| Crystal | Symmetry | System | Theory | Remark | Heat of formation [eV atom⁻¹] |
|---|---|---|---|---|---|
| YInS2 | R-3m | - | SCAN+rVV10 | - | -1.7 |
| SmNaO2 | R-3m | - | PBEsol | - | -2.4 |
| strontium aluminum tantalate | P4/mmm | started as P4/mmm (form 2) | PBEsol | - | -3.1 |
| RuCo2NiSi2 | P3m1 | - | LDA | - | -0.5 |
| V3WNi3Si5 | R3m | - | PBEsol | - | -0.1 |
| Pt2Cu4Al9 | P-3m1 | - | PBEsol | - | -0.5 |
| Fe6Al2N | P4/mmm | - | PET-OMat-S (machine-learned potential) | - | -0.2 |
| SrAg2Te2 | P-3m1 | - | HSE06 | - | -0.9 |
| Y2Co4Si3P | P4mm | - | HSE06 | doubtful: it includes the strain energy of another functional's geometry | -0.8 |
| Ta2Nb4As3Bi3 | Cm | - | PBEsol | - | -0.1 |
| In2Ag2Sn3 | I4/mmm | - | PBEsol | - | 0.0 |
| C12H4F4Cl2O2 | P-1 | - | LDA | doubtful: it includes the strain energy of another functional's geometry | -0.4 |
| Bi2S2Te | I4/mmm | - | WC | doubtful: it includes the strain energy of another functional's geometry | -0.2 |
| Pt3Ni4Sn | C2/m | - | r²SCAN | - | -0.1 |
| ordered Ga0.5Al0.5Te | P-6m2 | - | PET-OMAD-S+D3(BJ) (machine-learned potential) | - | -0.2 |
| Fe2Pt5Zn | I4/mmm | - | MACE-MPA-0 (machine-learned potential) | - | -0.3 |
| Sb2AsTe | R-3m | - | TM | - | 0.0 |
| CoCu11 | C2/m | - | PET-OMat-S (machine-learned potential) | - | 0.1 |
| AgSn | Pm-3m | - | PET-MAD-S 1.6 (machine-learned potential) | - | 0.2 |
| Pb3SrTa2O9 | P-3m1 | - | PBEsol | - | -2.2 |
| Ce2Pt4ZnAl3 | P-4m2 | - | r²SCAN | doubtful: it includes the strain energy of another functional's geometry | -1.0 |
| TaNbCo4Al2 | P4/mmm | - | WC | doubtful: it includes the strain energy of another functional's geometry | -0.5 |
| Tl2YBiS4 | Imma | - | r²SCAN | doubtful: it includes the strain energy of another functional's geometry | -1.0 |
| ZrCr2SiC4 | P3m1 | - | MACE-MPA-0 (machine-learned potential) | - | 0.2 |